Calculated properties

PBE gives a neutral germanium interstitial in ordered Si$_{2.5}$Ge$_{0.5}$N$_4$ [Pm, no. 6] (28-atom simulation cell, with respect to the elemental phases) (remark: doubtful: it includes the strain energy of another functional's geometry) an E$_{form}$ of 5.73 eV.
PBEsol gives a neutral Pb vacancy in cubic perovskite PbSnO3 [Pm-3m] (40-atom cell, from the pure elements) an E$_{form}$ of 4.41 eV.
PBE+D4 gives a neutral interstitial fluorine atom in Se [P3$_1$21, no. 152] (27-atom simulation cell, with respect to the elemental phases) (remark: doubtful: it includes the strain energy of another functional's geometry) an E$_{form}$ of -0.63 eV.
PBE+D3(BJ) gives a neutral missing sodium atom (site 1 of 4) in Na$_4$SiO$_4$ [P-1, no. 2] (36-atom simulation cell, with respect to the elemental phases) (remark: doubtful: it includes the strain energy of another functional's geometry) an E$_{form}$ of 4.03 eV.
PET-MAD-S 1.6 (machine-learned potential) gives a neutral interstitial hydrogen atom in Si$_4$CGe$_3$ [Amm2, no. 38] (32-atom simulation cell, with respect to the elemental phases) an E$_{form}$ of -0.73 eV.
PET-MAD-S 1.6 (machine-learned potential) gives a neutral Ga-on-Al antisite in GaAlPN [Pmm2] (32-atom cell, from the pure elements) an E$_{form}$ of 1.08 eV.
r2SCAN+D3(BJ) predicts that a neutral interstitial copper atom in wurtzite GaN [P6$_3$mc, no. 186] (Ga-rich case, periodic cell with 36 atoms) (remark: doubtful: it includes the strain energy of another functional's geometry) has an E$_{form}$ of 6.18 eV.
r²SCAN gives a neutral missing indium atom (next to 8 In and 4 La) in LiLaIn$_6$ [P4/mmm, no. 123] (32-atom simulation cell, with respect to the elemental phases) an E$_{form}$ of 0.72 eV.
PBEsol gives a neutral missing sulfur atom in galena (PbS) [Fm-3m, no. 225] (S-rich case, periodic cell with 32 atoms) (remark: doubtful: it includes the strain energy of another functional's geometry) an E$_{form}$ of 2.29 eV.
PBE+D3(BJ) predicts that a neutral interstitial fluorine atom in ordered In$_{0.5}$Ga$_{0.5}$Se [P-6m2, no. 187] (32-atom simulation cell, with respect to the elemental phases) has an E$_{form}$ of -2.37 eV.
PET-OMat-S (machine-learned potential) gives a neutral missing germanium atom in Cu$_2$FeGeS$_4$ [I-42m, no. 121] (32-atom simulation cell, with respect to the elemental phases) (remark: not the ground state) an E$_{form}$ of 1.59 eV.
PET-OMat-S (machine-learned potential) gives a neutral missing lithium atom in Li$_2$RhPtGa$_4$ [R-3m, no. 166] (32-atom simulation cell, with respect to the elemental phases) an E$_{form}$ of 0.59 eV.
r²SCAN predicts that a neutral Al interstitial in RuCuAl4 [P4/mmm] (24-atom cell, from the pure elements) has an E$_{form}$ of 0.85 eV.
PBE predicts that neutral antisite selenium on the tin sublattice (site 4 of 4) in Sn$_4$GeSeTe$_4$ [Cm, no. 8] (30-atom simulation cell, with respect to the elemental phases) (remark: doubtful: it includes the strain energy of another functional's geometry) has an E$_{form}$ of 1.28 eV.
r2SCAN+D3(BJ) predicts that neutral antisite bismuth on the antimony sublattice (site 3 of 3) in BiSbTe$_3$ [P1, no. 1] (30-atom simulation cell, with respect to the elemental phases) (remark: doubtful: it includes the strain energy of another functional's geometry) has an E$_{form}$ of -0.30 eV.
r²SCAN predicts that a neutral Si vacancy in ZrSiS [P4/nmm] (24-atom cell, from the pure elements) has an E$_{form}$ of 1.94 eV.
PBEsol gives a neutral tungsten interstitial in ordered W$_{0.25}$Mo$_{0.75}$S$_2$ [P-6m2, no. 187] (48-atom simulation cell, with respect to the elemental phases) (remark: doubtful: it includes the strain energy of another functional's geometry) an E$_{form}$ of 5.53 eV.
PBE gives a neutral Al vacancy (next to 1 P and 3 Sb) in Al2PSb [R3m] (28-atom cell, from the pure elements) (remark: doubtful) an E$_{form}$ of 1.92 eV.
LDA predicts that a neutral interstitial hydrogen atom in MoSi2-type Hf$_2$Cu [I4/mmm, no. 139] ((001) biaxial strain ε = -0.8%, 27-atom cell, Cu-rich limit) (remark: doubtful: it includes the strain energy of another functional's geometry) has an E$_{form}$ of -0.66 eV.
MACE-MPA-0 (machine-learned potential) gives a neutral missing molybdenum atom in 2H-MoTe$_2$ ((0001) biaxial strain ε = +1%, 24-atom cell, Mo-rich limit) (remark: doubtful: it includes the strain energy of another functional's geometry) an E$_{form}$ of 2.09 eV.
PBE gives a neutral missing arsenic atom in cubic InAs [F-43m, no. 216] (In-rich case, periodic cell with 32 atoms) (remark: doubtful: it includes the strain energy of another functional's geometry) an E$_{form}$ of 1.69 eV.
PBE gives a neutral missing lanthanum atom in LaYO$_3$ [P3m1, no. 156] (30-atom simulation cell, with respect to the elemental phases) (remark: doubtful: it includes the strain energy of another functional's geometry) an E$_{form}$ of 12.22 eV.
SevenNet-0 (machine-learned potential) predicts that a neutral missing sodium atom in Na$_4$Li$_2$MnCl$_8$ [I4/mmm, no. 139] (30-atom simulation cell, with respect to the elemental phases) has an E$_{form}$ of 2.93 eV.
PBE+D3(BJ) gives a neutral missing nitrogen atom (next to 2 B) in AlB$_2$N$_2$P [Cm, no. 8] (36-atom simulation cell, with respect to the elemental phases) an E$_{form}$ of 3.12 eV.